Simulation summary

Zn2SSe (P63mc), +2% biaxial strain in the (0001) plane by DFT-PBE => perpendicular strain ε$_⊥$ along the (0001) normal -1.131 %
SiC (P3m1), +0.75% equibiaxial strain in (0001) by DFT-PBE => perpendicular strain ε$_⊥$ along the (0001) normal -0.139 %
ordered GaTe$_{0.5}$Se$_{0.5}$ (P$\bar{6}$m2), +1.2% equibiaxial strain in (0001) by PBE+D3(BJ) => perpendicular strain ε$_⊥$ along the (0001) normal -1.075 %
HfSiO4 (R-3m), -1.5% biaxial strain in the (0001) plane by DFT-PBE => perpendicular strain ε$_⊥$ along the (0001) normal 1.786 %
Pt2NiCu3 (P-3m1), +1% biaxial strain in the (0001) plane by DFT-PBE => perpendicular strain ε$_⊥$ along the (0001) normal -0.849 %
YGe$_2$SbTe$_5$ (P3m1), +1.5% equibiaxial strain in (0001) by rev-vdW-DF2 => perpendicular strain ε$_⊥$ along the (0001) normal -1.209 %
ZrSnTe$_4$ (P3m1), +0.8% equibiaxial strain in (0001) by PBE+D3(BJ) => perpendicular strain ε$_⊥$ along the (0001) normal -0.643 %
ordered Ge$_{0.25}$Si$_{0.75}$ (R3m), -1.5% equibiaxial strain in (0001) by DFT-PBE => perpendicular strain ε$_⊥$ along the (0001) normal 0.615 %
ordered Ba$_{0.5}$Sr$_{0.5}$TiO$_3$ (R3m), -0.75% equibiaxial strain in (0001) by DFT-PBEsol => perpendicular strain ε$_⊥$ along the (0001) normal 0.334 %
1T-SnSSe, -1.6% equibiaxial strain in (0001) by PBE+D3(BJ) => perpendicular strain ε$_⊥$ along the (0001) normal 1.479 %
MgY$_2$Te$_4$ (P$\bar{6}$m2), -1% equibiaxial strain in (0001) by DFT-PBE => perpendicular strain ε$_⊥$ along the (0001) normal 0.664 %
Na$_3$Cl$_2$I (P$\bar{3}$m1), +0.8% equibiaxial strain in (0001) by DFT-PBE => perpendicular strain ε$_⊥$ along the (0001) normal -0.660 %
TiTa$_7$Al$_2$C$_6$ (P3m1), -0.5% equibiaxial strain in (0001) by DFT-r2SCAN => perpendicular strain ε$_⊥$ along the (0001) normal 0.356 %
TiCo6Ge3Si3 (P3m1), -3% biaxial strain in the (0001) plane by DFT-PBE => perpendicular strain ε$_⊥$ along the (0001) normal 1.672 %
ordered ZnGa$_{1.5}$Al$_{0.5}$O$_4$ (R$\bar{3}$m), -1.5% equibiaxial strain in (0001) by DFT-PBEsol => perpendicular strain ε$_⊥$ along the (0001) normal 0.998 %
rhombohedral Br₃Cl₃K₂Ru (R3m), +3% biaxial strain in the (0001) plane by DFT-PBE => perpendicular strain ε$_⊥$ along the (0001) normal -2.101 %
ordered In$_{0.5}$Ga$_{0.5}$P (P3m1), +1.6% equibiaxial strain in (0001) by DFT-PBEsol => perpendicular strain ε$_⊥$ along the (0001) normal -0.726 %
RuNi (R$\bar{3}$m), +1% equibiaxial strain in (0001) by DFT-r2SCAN => perpendicular strain ε$_⊥$ along the (0001) normal -0.606 %
La2NP (R-3m), +0.5% biaxial strain in the (0001) plane by DFT-PBE => perpendicular strain ε$_⊥$ along the (0001) normal -0.383 %
PbTiCSe (R3m), +0.75% equibiaxial strain in (0001) by rev-vdW-DF2 => perpendicular strain ε$_⊥$ along the (0001) normal -0.536 %
RbBe$_2$BO$_3$F$_2$ (R32), -2.4% equibiaxial strain in (0001) by DFT-PBEsol => perpendicular strain ε$_⊥$ along the (0001) normal 2.995 %
hexagonal-diamond Ge, +2.4% equibiaxial strain in (0001) by DFT-PBEsol => perpendicular strain ε$_⊥$ along the (0001) normal -0.712 %
ordered ScTe$_{0.5}$Se$_{0.5}$ (P3m1), +1.6% equibiaxial strain in (0001) by PBE+D3(BJ) => perpendicular strain ε$_⊥$ along the (0001) normal -1.337 %
CuAlAsCl (R3m), +2.4% equibiaxial strain in (0001) by DFT-PBEsol => perpendicular strain ε$_⊥$ along the (0001) normal -1.499 %